Compound, Space group, System, Functional, Density of states N(E) averaged over approximately E_F ± 0.4 eV [states/eV per atom]
Ca2Ag5Zn2, P4/mmm, "Au substituting for Zn, 1 in 8", GAM, 0.396